DFT results

In2Nd3Ni2Sn5 in #65 by DFT (r2SCAN) -> energy of formation -0.61 eV per atom
Al2CCr3 in #213 by hybrid DFT (HSE06) -> energy of formation 0.01 eV per atom
CoMn2O24P6Ti3 in #146 by r2SCAN+U -> energy of formation -2.64 eV per atom
HfCu3 in P63/mmc by DFT (r2SCAN) -> energy of formation -0.08 eV per atom
Gd2H2KSe2 in #194 by DFT (r2SCAN) -> energy of formation -1.42 eV per atom
Sc5Se6 in C2/m by DFT (r2SCAN) -> energy of formation -1.94 eV per atom
Ba5HfIn3O18Ta3 in #12 by DFT (r2SCAN) -> energy of formation -3.00 eV per atom
MnO28Sn2V8W in #2 by DFT (r2SCAN) -> energy of formation -2.35 eV per atom
As2K2Ti in #72 by r2SCAN+rVV10 -> energy of formation -0.81 eV per atom
lanthanum orthotantalate in #141 by DFT (r2SCAN) -> energy of formation -3.42 eV per atom
O40Ru12Sr7 in #12 by DFT (r2SCAN) -> energy of formation -1.61 eV per atom
KO6Rh3 in #63 by DFT (r2SCAN) -> energy of formation -1.09 eV per atom
AlO5SiV in #62 by hybrid DFT (HSE06) -> energy of formation -2.94 eV per atom
Al3Cu2Ni in #164 by revTPSS -> energy of formation -0.35 eV per atom
Sc2Fe2RuAl in C2/m by DFT (r2SCAN) -> energy of formation -0.40 eV per atom
Li3Ba5Ag2Te5F5 in P-4m2 by hybrid DFT (HSE06) -> energy of formation -2.37 eV per atom
InGaAl2Sb4 in I-42m by DFT (r2SCAN) -> energy of formation -0.25 eV per atom
C4TaTi3 in #139 by DFT (r2SCAN) -> energy of formation -0.97 eV per atom
Ba6Mg2Sb2Te5 in #166 by r2SCAN+rVV10 -> energy of formation -1.72 eV per atom
AgInMg2S4 in #121 by r2SCAN+rVV10 -> energy of formation -1.10 eV per atom
Mg3Te12TlZn8 in #1 by HSEsol -> energy of formation -0.62 eV per atom
Ga3Ge2O14SbSr3 in #150 by DFT (r2SCAN) -> energy of formation -2.38 eV per atom
AgCuRu2Sc2Zr in #107 by DFT (r2SCAN) -> energy of formation -0.52 eV per atom
NaSrZn6Zr2 in #160 by r2SCAN+rVV10 -> energy of formation -0.25 eV per atom